Within DD-r2SCAN, a Rh interstitial (Rh_i) in monoclinic hafnium dioxide (P21/c, #14) (spin-polarized, total moment 0 μB at charge state +3 and 1 μB at charge state +2) (remark: a lower electronic state was found; the host also self-traps holes; such values missed their lab check) is found to have a vertical photoionisation energy for hole release from charge state +3 of 3.93 eV.